Simulation summary

baddeleyite-type hafnium oxide, point defect S_O, 3-fold Hf-coordinated O site, mean distance 2.08 Å, total magnetic moment 0 μB for q = +2 and 1 μB for q = +1 by HISS (remark: it has rearranged away from the named sites; a lower electronic state was found; one charge is never the lowest (negative U); such values missed their lab check) => vertical emission energy if radiative (electron capture at charge +2) 1.03 eV, vertical photoionization energy (electron release from charge +1) 6.16 eV
4H-silicon carbide in P6_3mc, #186, point defect Ag_Si, Si(h) site, total magnetization 2 μ_B (q = +1) and 3 μ_B (q = 0) by HISS (remark: such values missed their lab check) => vertical emission energy if radiative (electron capture at charge +1) 3.03 eV, vertical photoionization energy (electron release from charge 0) 3.49 eV, vertical emission energy if radiative (hole capture at charge 0) 0.19 eV, vertical photoionization energy (hole release from charge +1) 0.65 eV
IGZO in P2/m, #10, point defect Ir_Ga, ordered-cation model, N↑ − N↓ equivalent to 0 μB at q = +2 and 1 μB at q = +1 by HSE06 (remark: such energies were too low in their lab check) => vertical emission energy if radiative (electron capture at charge +2) 0.41 eV, vertical photoionization energy (electron release from charge +1) 2.83 eV, vertical emission energy if radiative (hole capture at charge +1) 0.19 eV, vertical photoionization energy (hole release from charge +2) 2.61 eV
monoclinic zirconia in P2_1/c, #14, point defect Rh_Zr, μ_tot(q = +1) = 2 μB, μ_tot(q = 0) = 1 μB by r²SCAN (remark: such energies were too low in their lab check) => vertical emission energy if radiative (electron capture at charge +1) 2.81 eV, vertical photoionization energy (electron release from charge 0) 4.12 eV